With DFT (r2SCAN), we obtain for Cu2SiSe3 (Cc) a hole conductivity effective mass (directional harmonic mean) of 0.291 m₀. Calculations on Mo₄SeTe₇ (Pm) with r2SCAN+rVV10 yield a hole conductivity effective mass (directional harmonic mean) of 1.590 m₀. With PET-OMat-S (machine-learned potential), we obtain for Ni4In3Sn3 (P2/c) a volume per atom of 18.6 Å^3/atom. With WC, we obtain for Pb₃ZnS₄ (Pmm2) (remark: doubtful: it includes the strain energy of another functional's geometry) a heat of formation of -0.50 eV atom⁻¹.